Computed values

Task: estimate the TM result for BiPd4Mn4Sb3 (P-43m) (remark: doubtful: it includes the strain energy of another functional's geometry).
Answer: ΔHf -0.2 eV per atom

Task: estimate the r2SCAN result for AlTaCd2B8 (P6/mmm).
Answer: ΔHf 0.0 eV per atom